Computed values

1. 2H-GaSb(10-10) surface, 3.7 Å thick film: PBEsol E_surf 0.43 J m-2
2. ZrGa2 (Cmmm), (010) surface, 19.5 Å film: vdW-DF-C09 (remark: doubtful: it includes the strain energy of another functional's geometry) E_surf 1.57 J m-2
3. TaWO4(010) surface (Cmmm), 14.2 Å thick film: PBE E_surf 1.20 J m-2
4. CoFe(10-10) surface (R-3m), 4.3 Å thick film: MACE-MPA-0 (machine-learned potential) E_surf 2.22 J m-2
5. CoNiSi(100) surface (Pmn21), 7.4 Å thick film: r2SCAN (remark: doubtful: it includes the strain energy of another functional's geometry) E_surf 2.54 J m-2
6. CdZn2SSe2(010) surface (Cm), 8.1 Å thick film: PBE E_surf 0.29 J m-2
7. Cr3Te2Se(11-20) surface (P-6m2), 7.6 Å thick film: PBEsol E_surf 0.45 J m-2
8. Mn2FeNi (P4/mmm), (110) surface, 8.0 Å film: PBEsol (remark: doubtful) E_surf 2.31 J m-2